{"formula": "Cd2Au2YMg", "sg": "P-3m1", "case": "biaxial ε∥ = +1.5%, (0001) plane", "xc": "PET-MAD-S 1.6 (machine-learned potential)", "total energy per atom referenced to zero strain [meV per atom]": 5.262, "mean biaxial stress (tension positive) [GPa]": 2.585}
{"formula": "Nb5W", "sg": "C2/m", "xc": "GGA-PBEsol", "minimum optical phonon frequency ω_min at the Γ point (imaginary modes negative) [cm^-1]": 117.1}
{"formula": "ZrTi3Au4Al4", "sg": "C2/m", "xc": "r2SCAN meta-GGA", "calculated density [g/cm^3]": 9.331, "average nearest-neighbor distance [Å]": 2.667, "a-axis length [Å]": 14.09, "b-axis lattice constant [Å]": 4.427, "cell length c [Å]": 7.698, "interaxial angle β in the conventional cell [degrees]": 123.1}
{"formula": "Al2CuAgTe4", "sg": "I-42m", "xc": "GGA-PBEsol", "remark": "doubtful", "average high-frequency dielectric constant": 10.12, "isotropically averaged refractive index n(λ → ∞)": 3.182}